DFT results

1. bare Cu(111) versus amorphous Ta2O5 with 4.7 OH per nm², initial uptake of (cyclopentadienyl)trimethoxohafnium with no inhibitor, precursor at 10 Pa: transition-state theory on rev-vdW-DF2//r2SCAN+rVV10 (no better than guessing on published processes) (remark: this method missed its lab check on sticking probabilities; first steps on ideal surfaces, not a film's selectivity; one patch of a glass that a learned potential made; the slab has a lower form; this approach missed its lab check on selectivity) base-10 logarithm of the uptake rate on Cu(111) relative to Ta2O5 at 150 °C -7.6, base-10 logarithm of the uptake rate on Cu(111) relative to Ta2O5 at 250 °C -7.7